With r2SCAN+rVV10 with HSE06 band edges, we obtain for PtO2 on HfNBr an E$_{c}$(PtO$_{2}$) - E$_{c}$(HfNBr) of -0.801 eV.
Calculations on Ta (110) on top of Ga-terminated Ti$_{2}$GaC (0001) (211 MAX structure) with r2SCAN+rVV10 yield a separation work of 4.28 J/m², a work of adhesion (capped at twice the metal surface energy) of 4.28 J/m², a contact angle θ of 60.2 degrees and a metal–substrate distance of 2.22 Å.
Calculations on ZnSnP$_{2}$ (101)/ScPO$_{4}$ (100) with r2SCAN+rVV10 yield an ideal work of separation (W$_{sep}$) of 0.474 J/m², a shortest nearest-neighbour distance across the interface of 2.08 Å and an interface dipole barrier of 0.106 eV.
With r2SCAN, we obtain for Hf$_{3}$SiC$_{2}$ in P6$_{3}$/mmc a volume of 14.5 Å^3/atom.